r2SCAN+rVV10//rev-vdW-DF2 predicts that the reaction SiCl2SiCl3* → SiCl3* + SiCl2* on Si/Ti-terminated Ti5Si3(0001) (remark: not checked against measurements; run without spin, with rev-vdW-DF2's change with spin added; the program warned about an electronic state) has a reaction energy with each species adsorbed separately of -2.16 eV. r2SCAN+rVV10 gives a C atom (in C2H5; bonded to 3 H and C) of reacted ZnEt2 (split into C2H5Zn (on C and Si) and C2H5 (on Si)) on bare 4H-SiC(11-20) (adsorbed at a surface density of 0.93 × 10¹⁴ per cm²) (remark: other products may be lower) a smallest bond length d(C–H) of 1.09 Å, a longest C–H bond length of 1.10 Å, an internuclear distance of the carbon-carbon bond of 1.53 Å and a z coordinate relative to the highest non-hydrogen atom of the slab without adsorbate of 2.8 Å.